DFT results

1. TiW2 (C2/m), (100) surface, 15.7 Å film: GGA-PBE theoretical band gap 0.0 eV
2. HgZnTe2 (P3m1), (11-20) surface, 4.4 Å film: GGA-PBEsol electron affinity (EA) 3.4 eV
3. ordered Ge1.5Si1.5N4 (R3), neutral N vacancy (next to 3 Si), supercell of 28 atoms: PBE0 theoretical max. energy gap near EF 2.112 eV, theoretical HOMO-LUMO gap 0.000 eV, total magnetic moment per cell 1 μB, maximum local spin moment 0.100 μB
4. (010)-oriented ordered Mg0.5Zn0.5O surface (Pmmn), film thickness 4.2 Å: rigid-ion Morse (force field) surface energy γ 1.0 J/m2
5. Ga4AsN3 (P-43m): r²SCAN (remark: doubtful: it includes the strain energy of another functional's geometry) energy of mixing ΔE_mix (reference states: GaAs and GaN, both in space group F-43m) 303.7 meV atom⁻¹
6. (001)-oriented orthorhombic SrCuO2 surface, film thickness 4.0 Å: optB86b-vdW electron affinity (EA) 4.0 eV
7. layered LiTiO2 (R-3m): r²SCAN V/N 9 Å³ per atom
8. ZrSn2S6, neutral Sn vacancy in a sheet, supercell of 27 atoms: GGA-PBEsol (remark: doubtful) ionization potential (IP) 6.1 eV
9. alpha-cristobalite SiO2 (P41212), (100) surface, 5.1 Å film: optB86b-vdW electron affinity (EA) 3.1 eV [experimental value: SiO2 (amorphous): electron affinity 0.9 eV (298 K)]
10. GeSe2 (I-42d): GLLB-SC theoretical band gap 2.7 eV [experimental value: GeSe2 (amorphous): optical gap 2.2 eV (optical absorption)]
11. Sn3S2Se4 (C2/m), sheet, 2 layers: r²SCAN+D3(BJ) ionization potential (IP) 6.4 eV
12. Ba2MoWO8 (I-4): GGA-PBEsol enthalpy of formation -2.6 eV/atom
13. ordered MoS1.5Se0.5 (P2_1/m), free-standing 2D crystal, layer count 1: HSE06@PBE (remark: doubtful) ionization potential (IP) 6.1 eV
14. ZrP2 (Pnma), (010) surface, 7.0 Å film: SevenNet-0 (machine-learned potential) surface energy γ 1.1 J/m2
15. (001)-oriented GaNbSi2 surface (P2_1), film thickness 15.0 Å: GGA-PBE (remark: doubtful: it includes the strain energy of another functional's geometry) surface energy γ 0.7 J/m2
16. Sr2NBr (R-3m), C substituting for N, 1 in 7: PBEsol+D3(BJ) theoretical HOMO-LUMO gap 0.218 eV